{"compound": "FeNi4Pt", "space_group": "Cmmm", "method": "DFT (r2SCAN)", "average interband contribution to Im(ε) in the 800–2500 nm range": 44}